DFT results

crystal & system & theory & remark & electronic reaction energy [eV] & reaction free energy with each gas at 1 bar (200 °C) [eV] & reaction free energy with each gas at 1 bar (300 °C) [eV] & reaction free energy with each gas at 1 bar (400 °C) [eV] \\
\hline
reaction Ru(cymene)(chd)(g) + 69/4 O2(g) → Ru(s) + 16 CO2(g) + 17/2 H2(g) + 5/2 H2O(g) & chd: 1,3-cyclohexadiene, cymene: p-cymene & RPBE//rev-vdW-DF2 & this method missed its lab check, putting depositions too far uphill & -67.49 & -73.52 & -74.54 & -75.60 \\
reaction Cu(hfac)(cod)(g) + Al(CH3)3(g) → Cu(s) + Al(hfac)(CH3)2(g) + cod(g) + CH3(g) & cod: 1,5-cyclooctadiene, hfac: hexafluoroacetylacetonate & RPBE//rev-vdW-DF2 & this method missed its lab check, putting depositions too far uphill & -0.28 & -1.03 & -1.17 & -1.31 \\